Simulation summary

We ran rev-vdW-DF2//r2SCAN+rVV10 on a full inhibitor layer of aniline (bound by aniline → C6H6N* + H*, opening a bond of the surface) on dimerized (100) face of Si₀.₅Ge₀.₅ (2×1 reconstruction, every dimer atom singly H-terminated) (1.22 nm² supercell, coverage of 3.3 molecules/nm²) (remark: r2SCAN+rVV10 missed its lab check on layers' densities and losses; this layer may not form) and found that its average reaction energy per molecule is -0.42 eV and its reaction energy of re-inserting the least stable molecule into the layer is -0.28 eV.

We ran scalar-relativistic r2SCAN on a single gas-phase pair of neutral Be and Kr atoms (lowest state found, E_int/Vnn, with Vnn the nuclear repulsion energy) (remark: not checked against measurements) and found that its φ(r = 0.35 Å) is 0.152, its φ(r = 0.4 Å) is 0.126, its φ(r = 0.45 Å) is 0.104, its φ(r = 0.5 Å) is 0.0862, its φ(r = 0.6 Å) is 0.0610 and its φ(r = 0.7 Å) is 0.0453.

When a Cl atom (bonded to Si, and to Ni of the surface) of intact adsorbed SiMe3Cl on bare NiSi(010), in the setting Pnma, whose b is the shortest axis (coverage 0.89 per nm²) is calculated with r2SCAN ΔSCF on r2SCAN+rVV10 geometries (remark: not checked against measurements; the thin slab distorts; the surface is metastable, as it has a lower form; at best metastable, as a reacted form is lower), the core-level Cl 2p3/2 binding-energy shift (relative to Cl bonded to Si in gaseous SiMe3Cl, after adding the adsorbate-free surface's work function) is -0.67 eV, the initial-state part of the Cl 2p3/2 shift (relative to Cl bonded to Si in gaseous SiMe3Cl, after adding the adsorbate-free surface's work function) is 1.57 eV and the final-state (screening) part of the Cl 2p3/2 shift (relative to Cl bonded to Si in gaseous SiMe3Cl, after adding the adsorbate-free surface's work function) is -2.24 eV.

We ran r2SCAN on r2SCAN+rVV10 geometries on reacted HI (split into I (on Ru) and H (on Ru)) on 0.25 ML O(hcp)/Ru(0001)-(2×2) (adsorbate coverage of 0.99 per nm²) (remark: other products may be lower) and found that its Φ (with adsorbate) is 4.88 eV.

When rutile TiO2 with 1 Zn for Ti and 2 Sb for Ti in 8 formula units (lowest arrangement found, stress-free, space group Imm2, the ideal rutile cell's axes a ≤ b) is calculated with r2SCAN+rVV10 (remark: not checked against measurements), the length of lattice vector a is 4.620 angstrom, the length of lattice vector b is 4.620 angstrom, the c lattice parameter is 3.021 angstrom, the unit-cell volume per formula unit (V/Z) is 32.23 Å3 and the largest deviation of α, β or γ from 90° is 0.3 degrees.

We ran r2SCAN on orthorhombic titanium disilicide [Fddd] (C54 structure, axes b < a < c, in biaxial tension in (100), equal strains in the plane, free along its normal) (remark: not checked against measurements; in r2SCAN an instability sets in before the peak) and found that its first-peak true stress of the perfect crystal in biaxial tension is 27.0 GPa, its nominal equibiaxial strain at the stress maximum is 12 % and its ideal-strength-to-biaxial-modulus ratio is 0.058.

We ran rev-vdW-DF2 on CoCl₂* + SiH₃* → CoCl* + SiH₃Cl* on CoSi₂(111) (Si termination) (remark: this method missed its lab check; only an estimate, as no saddle converged; further bonds break past the saddle; the top lies below the separated reactants or products) and found that its transition-state energy relative to the separately adsorbed reactants is 0.52 eV.

We ran ωB97M-V//ωB97X-D3(BJ) on the gas-phase ion-pair formation e⁻ + SiH(NHMe) → SiH⁻ + NHMe⁺ (rearranged) + e⁻ (remark: not checked against measurements) and found that its 0 K thermochemical threshold energy is 9.17 eV.

When the aqueous cleavage of the Si-Cl bond of SiH2(SiH3)-Cl (a cluster model of silicon after a halogen's etch) by OH⁻ (3 further explicit waters, etchant at 1 mol/L, direct path with no adduct) is calculated with LC-ωPBE-D3(BJ)/SMD//B3LYP-D4 (remark: this method missed its lab check), the relative Gibbs energy of the pre-reactive complex (25 °C, separated reactants as zero) is 30.4 kJ/mol and the free energy of the product complex with respect to the isolated reactants at 25 °C is -77.6 kJ/mol.

When perovskite SrTiO3 with 1 La for Sr and 1 Al for Ti in 4 formula units (lowest arrangement found, (110) film at -2% biaxial strain, space group Pm) is calculated with r2SCAN+rVV10 (remark: not checked against measurements; for one orientation of the dopants; its symmetry isn't settled), the O-projected weight of the valence band edge is 0.96 and the Ti contribution to the conduction band minimum is 0.94.

When gaseous Zr(SiH3)Cl3⁻ (doublet, anion of: trichloro(silyl)zirconium) is calculated with ωB97X-D3(BJ), the largest ∠Cl–Zr–Si is 115 degrees.

We ran vdW-DF2 on CoCp2 adsorbed on bare Ti(0001) (not dissociated, surface concentration 0.84E14 cm-2) (remark: the same calculation in r2SCAN+rVV10 missed its lab check; partly dissociated, with a bond stretched by over 18%) and found that its adsorbate binding energy Eb (more negative = stronger binding) is -3.72 eV.

When the reaction CH3N* → CH3* + N* on Si-terminated ZrSi2(021) (axes c < a < b) is calculated with harmonic transition-state theory on optB88-vdW//rev-vdW-DF2 (remark: the same calculation in rev-vdW-DF2 missed its lab check on barriers), the log10 of the forward rate constant in s⁻¹ at 200 °C is -7.8, the log10 of the forward rate constant in s⁻¹ at 300 °C is -4.0, the log10 of the forward rate constant in s⁻¹ at 400 °C is -1.4 and the log10 of the backward rate constant in site⁻¹ s⁻¹ at 300 °C and unit coverages is -10.1.

We ran HSE06 on the C–Ge complex (C_Si–Ge_Si) in α-quartz silicon(IV) oxide [P3₂21] (charge +1, spin 1/2, about C1 symmetry, nucleus: O with 1 Si at 1.66 Å, with the most spin) and found that its Np↑ − Np↓ in the atom's PAW sphere is 0.720 electrons.

We ran r2SCAN on an O atom (bonded to 2 In and 2 Zn; to 3 In and 1 Zn without the defect; 2.39 Å from the defect) at an O vacancy (charge 0; the missing O was bonded to 1 In and 3 Zn; nearest metals Zn at 1.5 Å, Zn at 1.7 Å, Zn at 1.7 Å, Zn at 2.7 Å and In at 3.0 Å) in a-InZnO (In:Zn = 1:1) (remark: such values missed their lab check; a learned potential made the glass; it may ionize in a larger cell; includes a lasting rearrangement of the glass) and found that its ¹⁷O quadrupole coupling C_Q (eQV_zz/h) is -2.43 MHz and its electric-field-gradient (EFG) asymmetry η is 0.44.

We ran PBEsol (partly with r2SCAN force constants) + T-matrix and Boltzmann transport on W on a lattice site (W_Ge) in diamond-cubic germanium [Fd-3m] (neutral defect with 2 unpaired electrons, concentration 1 × 10²⁰ cm⁻³) (remark: the same calculation in r2SCAN missed its lab check; leaves out scattering by the defect's spin or reorientation; from a small supercell, whose images affect the defect strongly; the host's gap nearly or wholly closes in this functional) and found that its mode-averaged phonon-defect scattering rate at 0.5 THz with only the interatomic force constants (IFCs) perturbed is 0.076 ns⁻¹, its mode-averaged phonon-defect scattering rate at 1 THz with only the interatomic force constants (IFCs) perturbed is 1.6 ns⁻¹, its mode-averaged phonon-defect scattering rate at 1.5 THz with only the interatomic force constants (IFCs) perturbed is 25 ns⁻¹, its mode-averaged phonon-defect scattering rate at 2 THz with only the interatomic force constants (IFCs) perturbed is 93 ns⁻¹, its mode-averaged phonon-defect scattering rate at 3 THz with only the interatomic force constants (IFCs) perturbed is 61 ns⁻¹ and its mode-averaged phonon-defect scattering rate at 4 THz with only the interatomic force constants (IFCs) perturbed is 5.4 ns⁻¹.

We ran harmonic transition-state theory on r2SCAN+rVV10//rev-vdW-DF2 on the reaction Mo(cyclo[CCHCHCHCH])(Cp)* → Mo(Cp)* + cyclo[CCHCHCHCH]* on Mo(321) (remark: the same calculation in rev-vdW-DF2 missed its lab check on barriers) and found that its log10 of the forward rate constant in s⁻¹ at 200 °C is 9.0, its log10 of the forward rate constant in s⁻¹ at 300 °C is 9.7, its log10 of the forward rate constant in s⁻¹ at 400 °C is 10.2 and its log10 of the backward rate constant in site⁻¹ s⁻¹ at 300 °C and unit coverages is 7.5.

We ran r2SCAN-D4//ωB97X-D3(BJ) on the gas-phase dissociative ionization e⁻ + SnMe3(O2CH) → SnMe2(O2CH) + CH3⁺ + 2 e⁻ (remark: not checked against measurements) and found that its 0 K thermochemical threshold energy is 12.83 eV.

We ran rev-vdW-DF2 on I adsorbed on free-standing single-layer 2H-WS₂ (remark: such values missed their lab check) and found that its ε(+/0) − Ev is -0.14 eV, its Ec − ε(+/0) is 2.01 eV, its (+1/0) charge transition level relative to the vacuum level is -6.07 eV, its ε(0/-) − Ev is 1.21 eV, its Ec − ε(0/-) is 0.66 eV and its (0/-1) charge transition level relative to the vacuum level is -4.72 eV.

When gaseous Al(OiPr)3 (name: triisopropoxoaluminium) is calculated with ωB97X-D3(BJ), the Hirshfeld charge of the aluminum atom is 0.66 e and the Hirshfeld charge on each isopropoxo ligand is -0.22 e.

We ran HSE06 on Zn on Si's site in β-Si3N4 [P63/m] (net spin 2 μB at charge 0 and 1 μB at charge -1) (remark: from an extrapolated curve; such values missed their lab check) and found that its Franck–Condon relaxation energy in charge state 0 after a vertical transition from charge state -1 is 0.58 eV and its Huang–Rhys factor in charge state 0, starting from the geometry of charge state -1 is 8.7.

When a Cl atom (in ClMoO2; bonded to Mo) of the adsorbed product of the step Si-H* + MoO2Cl2 → Si-MoO2Cl* + HCl on H-covered Si(100)-p(2×1) with all dimers doubly occupied (one H per dimer Si) (adsorbate coverage of 0.85 per nm²) is calculated with PBEsol ΔSCF on r2SCAN+rVV10 geometries (remark: its lab check passed, but had no case like this; the product may have lower forms; less sure, as electrons probably drifted into a level that the hole pulls down), the Cl 2p3/2 XPS binding energy referred to the vacuum level of the surface before adsorption and calibrated to a single measured peak is 203.97 eV.

When cubic LiIrIn₂ [Fm-3m] (grain-boundary-free, perfectly rough surfaces (p = 0), orientationally averaged) is calculated with r2SCAN + a Boltzmann size-effect model (remark: not checked against measurements; its bulk resistivity comes from a calculation that missed its lab check), the 295 K resistivity of a square nanowire, 5 nm × 5 nm cross-section is 27.9 uOhm cm, the 295 K resistivity of a square nanowire, 10 nm × 10 nm cross-section is 18.4 uOhm cm, the 295 K resistivity of a square nanowire, 20 nm × 20 nm cross-section is 13.5 uOhm cm and the 295 K resistivity of a square nanowire, 50 nm × 50 nm cross-section is 10.7 uOhm cm.

When the reaction HfCl4 → HfCl3* + Cl* (dissociative adsorption) on clean (0001) surface of the α polymorph of Al₂O₃ (1.37 nm² surface cell) is calculated with transition-state theory on rev-vdW-DF2//r2SCAN+rVV10 (remark: r2SCAN+rVV10 missed its lab check on barriers), the log10 of the surface reaction rate constant in s⁻¹, starting from the adsorbed state, at 100 °C is 8.9, the log10 of the surface reaction rate constant in s⁻¹, starting from the adsorbed state, at 200 °C is 9.7, the log10 of the surface reaction rate constant in s⁻¹, starting from the adsorbed state, at 300 °C is 10.3 and the log10 of the surface reaction rate constant in s⁻¹, starting from the adsorbed state, at 400 °C is 10.7.

We ran LAK on r2SCAN geometries on 4H-SiC (P63mc) doped with bismuth to 1.3×10²¹ cm⁻³ (2.78% of the carbon sites) (neutral dopant in a periodic supercell, hexagonal site with 4 Si neighbors, undoped r2SCAN lattice parameters, 3m site symmetry, without SOC) (remark: not checked against measurements) and found that its computed band gap Eg of the undoped host is 3.008 eV.

We ran HSE06 on substitutional N at the O site in a-InGaZnO with In:Ga:Zn = 2:1:3 (O site with Ga–O = 1.89 Å and In–O = 2.09, 2.19 Å before defect formation) (remark: a learned potential made the glass; not checked against measurements, and a related check on crystals missed; the RPA puts such levels lower in energy; one site in one model; may include the glass's own relaxation) and found that its Ec − ε(+/-) is 0.30 eV.

We ran r2SCAN+rVV10 on a free-standing (111) film of 5 cation layers cut from cubic (Fm-3m) HfO2 (bare, held to its symmetry) (remark: not checked against measurements; keeps its phase only while its symmetry is held) and found that its mean cation–O bond length for 3-coordinate O at the surface is 2.20 angstrom, its average Bader charge of 3-fold coordinated surface O is -1.35 e, its mean cation–O bond length for 4-coordinate O at the surface is 2.17 angstrom and its average Bader charge of 4-fold coordinated surface O is -1.35 e.

When an O vacancy holding one H in amorphous In-Zn oxide (In:Zn = 5:1) (charge +1, with H bonded to In at 1.91 Å, In at 2.16 Å, and 2.82 Å from the nearest O) is calculated with r2SCAN (remark: a learned potential made the glass; this method's wavenumbers just missed their lab check), the highest H vibrational frequency in the harmonic approximation is 1214 cm-1 and the Bader net charge on hydrogen is -0.47 e.

We ran harmonic transition-state theory on rev-vdW-DF2 on C₂H₅(a) → CH₃(a) + CH₂(a), Ti₅Si₃(0001), Si/Ti termination (remark: this method missed its lab check on barriers; the program warned about an electronic state) and found that its log10 of the forward rate constant in s⁻¹ at 200 °C is 2.0, its log10 of the forward rate constant in s⁻¹ at 300 °C is 4.1, its log10 of the forward rate constant in s⁻¹ at 400 °C is 5.6 and its log10 of the backward rate constant in site⁻¹ s⁻¹ at 300 °C and unit coverages is -2.6.

We ran scalar-relativistic r2SCAN on a single gas-phase pair of neutral Sb and I atoms (for the lowest-energy unrestricted determinant found) and found that its expectation value of the total spin-squared operator S² at r = 0.8 Å is 2.43, its expectation value of the total spin-squared operator S² at r = 0.9 Å is 2.01, its expectation value of the total spin-squared operator S² at r = 1 Å is 2.02, its expectation value of the total spin-squared operator S² at r = 1.1 Å is 2.02, its expectation value of the total spin-squared operator S² at r = 1.2 Å is 2.01 and its expectation value of the total spin-squared operator S² at r = 1.3 Å is 2.01.

When an O atom (bonded to 2 In and 1 Ga at 1.83 to 2.17 Å) in amorphous InGaZnO_x (In/Ga/Zn molar ratio 3/2/1) (quenched sample no. 1, free of defects) is calculated with r2SCAN with semicore states (remark: such values missed their lab check; a learned potential made the glass), the ¹⁷O quadrupole coupling C_Q (eQV_zz/h) is 4.99 MHz.

When gaseous VMe3⁺ (quartet, rearranged, cation of: trimethylvanadium) is calculated with ωB97X-D3(BJ), the ZPVE is 3.004 eV.